## SrYb(CN2)Br2 in Cm
DFT (r2SCAN) results
hull distance: 34 meV/atom
cohesive energy E_c: 4.94 eV atom⁻¹
crystal density: 5.10 g/cm3
formation energy per atom including spin-orbit coupling: -1.538 eV atom⁻¹

## Ag2SnTe2 in C2/c
r2SCAN+rVV10 results
hole mass 7° off the c-axis: 0.060 m_0
m_h* along b: 0.66 m_0
hole eff. mass (7° from bc-plane normal): 0.78 m_0